DFT results

Compound  Symmetry  Functional  Remark  Result
GaAlAu2SSe3  P1, No. 1  PET-MAD-S 1.6 (machine-learned potential)  without LO-TO splitting  highest optical phonon frequency at Γ 393 1/cm
CuYS2  R-3m, No. 166  HSE06  -  ρ_calc 3.519 g/cm³; average nearest-neighbor distance ⟨dNN⟩ 2.289 Å; unit-cell edge length a 4.086 Å; unit-cell edge length c 21.20 Å; mean bond length between the Y site and its 6 nearest neighbours 2.740 Å